First-principles data

compound	symmetry	system	method	remark	result
vapor-phase elimination of atomic I from MgClI to give MgCl	-	-	PBE0-D3(BJ)//ωB97X-D3(BJ)	not checked against measurements	energy required to break the bond at T = 0 K 3.32 eV
glassy InGaZnO4	-	O atom (bonded to 2 In and 1 Ga; 3.18 Å from the defect) at an O vacancy (charge 0; the missing O was bonded to 1 In and 3 Zn; nearest metals Zn at 1.6 Å, Zn at 1.8 Å, In at 1.9 Å, Zn at 2.5 Å and Ga at 3.3 Å)	LAK on r2SCAN geometries	such values missed their lab check; a learned potential made the glass	C_Q(¹⁷O) 4.35 MHz
isolated neutral C–As atom pair	-	lowest electronic state found, relative to the separate atoms	scalar-relativistic r2SCAN	not checked against measurements	energy relative to the separated atoms at R = 0.9 Å 52.45 eV; energy relative to the separated atoms at R = 1 Å 30.38 eV; energy relative to the separated atoms at R = 1.1 Å 15.93 eV; energy relative to the separated atoms at R = 1.2 Å 6.735 eV; energy relative to the separated atoms at R = 1.3 Å 1.133 eV; energy relative to the separated atoms at R = 1.4 Å -2.084 eV
wurtzite ZnO	P63mc	F on O's site next to a vacancy of Zn, charge +1, spin 1, about Cs symmetry, nucleus: O with 4 Zn at 1.95 to 1.98 Å, 3.03 Å from the atom with the most spin, mean of 2 alike	HSE06	-	smallest-magnitude principal value of the ¹⁷O hyperfine tensor 0.98 MHz; ¹⁷O A-tensor eigenvalue of intermediate magnitude 1.05 MHz; largest-magnitude principal value of the ¹⁷O hyperfine tensor -7.35 MHz; A_iso^core(¹⁷O) 2.30 MHz
H-covered AlN(0001) surface with (2×2) periodicity and N adatoms	-	reaction NH2(g) + H* → NH3(g) (abstraction by a radical) at a surface N adatom, 1.00 nm² cell	HSE06-D3(BJ)//r2SCAN+rVV10	r2SCAN+rVV10 missed its lab check on barriers; no saddle was found; the barrier may be largely the molecule's release from another site; the surface has already gained unpaired spins	barrier height referenced to the adsorbed state 2.25 eV
amorphous organosilicate dielectric (SiCOH) with a CH2 bridge fraction of 0.25 (model composition Si32C16O48H32)	-	one NO molecule, at one cell's lowest site, centred 2.93 Å from the nearest atom of the undisturbed glass, closest contact N to O 2.76 Å, at rest	r2SCAN+rVV10	the glass is a bond-switching model; the search can miss sites where the gas takes an electron or reacts	Bader charge q_mol of the molecule -0.03 e; on-molecule spin as a fraction of the free-molecule spin (S/S_free) 0.97; separation of the bonded atoms in the molecule 1.166 Å; maximum atomic displacement of the glass 0.08 Å; glass strain energy 0.01 eV
Ni3Sn4	C2/m	r2SCAN structure, axes b < c < a	LAK + Boltzmann transport with a constant relaxation time	the same calculation in r2SCAN missed its lab check on Hall coefficients for a constant mean free path; so anisotropic that a polycrystal's value can lie far from the mean	orientation-averaged normal Hall coefficient at 295 K (low field, negative for n-type conduction) 3.25 ×10⁻¹⁰ m³/C
orthorhombic Ca2MgPd2	Immm, orthorhombic	(101) top surface, current in that plane and perpendicular to [11-1], single crystal with fully diffuse surfaces	r2SCAN + a Boltzmann size-effect model	not checked against measurements; its bulk resistivity comes from a calculation that missed its lab check	295 K resistivity of a square nanowire, 5 nm × 5 nm cross-section 37.6 μΩ cm; 295 K resistivity of a square nanowire, 10 nm × 10 nm cross-section 22.5 μΩ cm; 295 K resistivity of a square nanowire, 20 nm × 20 nm cross-section 14.9 μΩ cm
wz-GaN:Ca,Ti with 8.33% Ca and 8.33% Ti as percentages of all cation sites	-	stress-free, one quasi-random Ga40Ca4Ti4N48 cell, single domain	PBEsol	the same calculation in r2SCAN+rVV10 missed its lab check	piezoelectric tensor component d33 5.5 pm/V; piezoelectric tensor component d31 -2.2 pm/V; piezoelectric tensor component d15 -3.8 pm/V; substrate-clamped piezoelectric response d33,f along c 3.99 pm/V
diamond cubic Si	Fd-3m	Te on Si's site next to interstitial Cl, charge +1, C1 but nearly Cs symmetry, local vibrational mode: the only one, mainly a stretch of Si-Cl	r²SCAN	may depend on the cell's size and k-points	harmonic wavenumber 544 cm^-1; harmonic wavenumber (³⁷Cl in place of ³⁵Cl at the defect's Cl) 540 cm-1; wavenumber ν̃ in the harmonic approximation (Si-30 replacing one Si-28 atom 2.07 Å away from the defect's Cl) 537 cm^-1
amorphous In-Ga-Zn oxide (In:Ga:Zn = 1:2:1)	-	O atom (bonded to 2 Ga and 1 Zn; 3.83 Å from the defect) at an O vacancy holding one H (charge -1; as H on metal; the missing O was bonded to 1 In, 1 Ga and 1 Zn; nearest metals In at 2.0 Å, Zn at 2.1 Å, Ga at 2.6 Å, Ga at 3.2 Å and Zn at 3.5 Å)	LAK on r2SCAN geometries	such values missed their lab check; a learned potential made the glass; metals trap two of the electrons, and in HSE06 such forms are almost never as stable as charge +1; includes a lasting rearrangement of the glass	C_Q(¹⁷O) 5.13 MHz
tetragonal Ru2Al3	I4/mmm, tetragonal	magnesium-for-ruthenium substitution (Mg(Ru))	RPBE	not checked against measurements	ΔE_f relative to the most stable Mg site (Ru-rich limit set by E_f = 0 for a native defect) 2.60 eV; ΔE_f relative to the most stable Mg site (Al-rich limit set by E_f = 0 for a native defect) 0.00 eV; formation energy above that of the most favorable Mg site, for chemical potentials at the middle of their allowed range 0.87 eV
clean tungsten (110) surface	-	reaction APTES → C9H22NO3Si* + H* (by C-H scission; APTES = (3-aminopropyl)triethoxysilane), 1.13 nm² cell, gas at 10 Pa	transition-state theory on r2SCAN+rVV10	this method missed its lab check on sticking probabilities; with estimated vibrations	Arrhenius E_a of the reaction from the adsorbed state at 250 °C 0.25 eV; log10 A (s⁻¹), reaction from the adsorbed state, 250 °C 12.8; lg(k/s⁻¹) for the reaction starting from the adsorbed state, 250 °C 10.4; lg(k_rev/s⁻¹), T = 250 °C 3.2; log10 of the reactive sticking probability at 250 °C 0.0
Ta_Mo defect in a free-standing 2H-MoTe2 monolayer	-	-	r2SCAN+rVV10 + SOC	such values missed their lab check	acceptor ionization energy (-1/0) 0.32 eV; acceptor level (-1/0) below E_c 0.72 eV; vacuum-referenced (0/-1) charge transition level -4.63 eV
fcc Au Σ7 (321)[-111] symmetrical tilt boundary containing Tl	-	most stable site, one solute atom per 0.95 nm²	r²SCAN	-	distance between the thallium solute and its closest gold neighbor 2.78 Å; Bader charge of the thallium solute 0.56 e; Voronoi volume of the Tl solute 20.5 Å³
beta-Si3N4	P63/m	Ge on Si's site next to a vacancy of Si, charge -1, spin 1/2, about C1 symmetry, nucleus: N with 3 Si at 1.73 to 1.75 Å, 2.84 Å from the atom with the most spin	HSE06	-	isotropic hyperfine parameter A_iso of ¹⁴N 2.93 MHz; ¹⁴N dipolar HFCC A_dip (A∥ = A_iso + 2A_dip) 1.32 MHz; ¹⁴N quadrupole coupling constant e²qQ/h -1.96 MHz; asymmetry parameter of the electric-field-gradient (EFG) tensor 0.10; site spin magnetisation (Voronoi-cell integration) 0.021 electrons; l = 0 projected spin population in the atom's PAW sphere 0.001 electrons